Simulation summary

Q: What does RPBE give for a Mn adatom on Ni(100)?
A: The distance to the nearest Ni atom (at the easiest hop's saddle) is 2.34 Å, the height above the clean surface's outermost atom (at the easiest hop's saddle) is 1.89 Å, the Bader charge (at the easiest hop's saddle) is 0.49 e and the magnitude of its Hirshfeld spin moment (at the easiest hop's saddle) is 4.44 μB.